Calculated properties

compound & system & functional & remark & core-level Ga 2p binding-energy shift (relative to its element's mean in the defect-free film) [eV] \\
\hline
amorphous GaZnO_x (Ga/Zn = 5/1) & Ga atom (with a share of the trapped electrons; neighbours O at 1.91, 1.91 and 1.92 Å; nearest metal Ga at 2.48 Å; 2.0 Å from the defect) at an O vacancy holding one H (charge -1; as H on metal; the missing O was bonded to 3 Ga; nearest metals Ga at 1.3 Å, Ga at 2.0 Å, Ga at 2.4 Å, Ga at 3.0 Å and Ga at 3.5 Å) & HSE06 ΔSCF on r2SCAN geometries & not checked against measurements; a learned potential made the glass; metals trap two of the electrons, and in HSE06 such forms are almost never as stable as charge +1; without the cell's charged background, about 0.2 eV higher per unit of positive charge & -0.73 \\
low-density amorphous InGaZnO4 (4.75 g/cm³) & Ga atom (neighbours O at 1.78, 1.88, 1.89 and 1.92 Å; nearest metal Ga at 2.97 Å; 2.87 Å from the defect) at interstitial H (charge +1; as a hydroxyl; nearest metals Ga at 2.3 Å, Ga at 2.6 Å, In at 2.7 Å, Ga at 2.9 Å and Ga at 3.1 Å) & HSE06 ΔSCF on r2SCAN geometries & not checked against measurements; a learned potential made the glass; includes a lasting rearrangement of the glass; without the cell's charged background, about 0.2 eV higher per unit of positive charge & 0.30 \\